Calculated properties

Calculations on LaNi<sub>4</sub>Si (Cmmm, no. 65) (r2SCAN-relaxed structure, c < a < b) with DFT-PBEsol yield a G/A (ballistic) across (111) of 0.612 ×10¹⁵ S/m².

With r²SCAN-D4//ωB97X-D3(BJ), we obtain for the gas-phase dissociative electron attachment e⁻ + HfCl2(OiPr) → HfCl2 + OiPr⁻ (remark: not checked against measurements) a minimum energy thermochemically required for the reaction at 0 K of 3.74 eV.

With rev-vdW-DF2, we obtain for atomic S on the Al-terminated θ-CuAl2(001) surface (most favorable site, 1.4 S atoms nm⁻²) a S height above the topmost atoms of the clean surface of 1.64 Å, a distance between S and the closest Al atom of 2.31 Å and an atoms-in-molecules (AIM) charge of sulfur of -1.51 e.

With ωB97X-D3(BJ), we obtain for the transition state of the gas-phase reaction Ru(C2H5)Cp(CO)2 + Si(OH)(OSiH3)3 → RuCp(OH)(CO)2 + Si(OSiH3)3(CH2CH3) (singlet path; second reactant: a molecular model of a lone silanol; surface modeled: silica) a r_Ru–C (breaking bond) of 3.06 Å, an order of the breaking ruthenium-carbon bond from Mayer analysis of 0.11, a r_Si–O (breaking bond) of 1.73 Å, an order of the breaking silicon-oxygen bond from Mayer analysis of 0.99, an incipient Ru–O bond distance of 2.68 Å and a Mayer's bond order for the nascent ruthenium-oxygen bond of 0.16.

Calculations on the reaction Si-N + HF → Si-F + H-N of one molecule with one Si-N bond in Si<sub>4</sub>O<sub>5</sub>N<sub>2</sub> glass (N bound to 3 Si is displaced from Si with 2 O and 2 N ligands, at a single representative 1.73 Å bond forming Si–N–Si angles of 107° and 129°) with rev-vdW-DF2 on r²SCAN+rVV10 geometries (remark: the same calculation in r2SCAN+rVV10 missed its lab check on reaction energies; a learned potential made the glass; the attacked bond doesn't fully break) yield a reaction energy ΔE referenced to the isolated molecule and the bare glass, negative if favorable of 0.43 eV.

With rev-vdW-DF2, we obtain for BHCl<sub>2</sub> on W(110) (remark: this method missed its lab check) an energy of adsorption (negative = exothermic) of -2.47 eV and a ΔE<sub>f</sub> (vs. HCl(g), BH<sub>3</sub>(g), H<sub>2</sub>(g)) of -4.25 eV.

Calculations on free-electron attachment to vapor-phase SiH<sub>2</sub>(OH<sub>2</sub>) releasing one hydrogen atom and leaving SiH(OH<sub>2</sub>)⁻ as a loosely bound adduct of its fragments with CCSD(T)//ωB97X-D3(BJ) (remark: not checked against measurements) yield a minimum energy thermochemically required for the reaction at 0 K of 2.16 eV.

With r²SCAN+rVV10 on rescaled rev-vdW-DF2 geometries, we obtain for one Hf atom filling a single W vacancy 3.1 Å beneath the Si-terminated (112) facet of tetragonal-phase WSi<sub>2</sub> (remark: the same calculation in rev-vdW-DF2 missed its lab check on pure metals) a Hf_W defect formation energy with chemical potentials from solid Hf and solid W of 0.14 eV and a ΔE<sub>seg</sub> (this site minus the equivalent site at 5.1 Å depth) of -0.36 eV.

With DFT-r2SCAN, we obtain for an O atom (bonded to 2 In and 1 Ga; to 3 In and 1 Ga without the defect; 1.68 Å from the defect) at interstitial H (charge +1; as a hydroxyl; nearest metals In at 2.5 Å, In at 2.7 Å, In at 2.7 Å, In at 2.9 Å and In at 3.0 Å) in amorphous indium gallium oxide with an atomic In:Ga ratio of 3:1 (remark: such values missed their lab check; a learned potential made the glass; includes a lasting rearrangement of the glass) an oxygen-17 quadrupolar coupling C_Q of 3.06 MHz and an asymmetry parameter η of the electric field gradient tensor of 0.81.

With optB88-vdW//rev-vdW-DF2, we obtain for NO/IrAl(110) with mixed Al/Ir termination (remark: the same calculation in rev-vdW-DF2 missed its lab check on binding energies) a ΔG of adsorption at 200 °C and a pressure of 10 Pa, harmonic adsorbate model of -0.71 eV, a ΔG of adsorption at 300 °C and a pressure of 10 Pa, harmonic adsorbate model of -0.47 eV and a ΔG of adsorption at 400 °C and a pressure of 10 Pa, harmonic adsorbate model of -0.23 eV.

Calculations on a Mo-for-B substitution in zinc-blende BP (q = -1) with r²SCAN + T-matrix (remark: not checked against measurements) yield a phonon-scattering resonance frequency f<sub>res</sub> of 4.0 THz.

With HSE06 on r²SCAN geometries, we obtain for a Zn atom (neighbours O at 1.97, 1.98 and 2.12 Å; H at 1.60 Å; nearest metal Zn at 2.59 Å; 1.6 Å from the defect) at interstitial H (charge -1; as H on metal; nearest metals Zn at 1.6 Å, Zn at 1.7 Å, In at 2.7 Å, In at 3.4 Å and Ga at 3.6 Å) in a-InGaZnO (In:Ga:Zn = 5:1:6) (remark: such values missed their lab check; a learned potential made the glass; usually not the lowest form at this charge; includes a lasting rearrangement of the glass) a ⁶⁷Zn NMR quadrupolar coupling parameter C_Q of 30.2 MHz and an asymmetry parameter η of the electric field gradient tensor of 0.58.